Simulation summary

bixbyite In₂O₃, gallium-for-indium substitution neighboring an aluminum-for-indium substitution, charge +1, spin 1/2, on the In site with 6 O at a mean 2.18 Å and the In site with 6 O at a mean 2.19 Å, about C1 symmetry, nucleus: In with 6 O at 2.12 to 2.22 Å, 2.22 Å from the atom with the most spin | HSE06 | NQCC of ¹¹⁵In -114 MHz | EFG asymmetry (Vxx − Vyy)/Vzz 0.42 | Voronoi spin population of the atom -0.007 electrons | net s-electron spin within the atom's projector augmented-wave sphere -0.004 electrons | spin-up minus spin-down p occupation in the atom's PAW sphere -0.006 electrons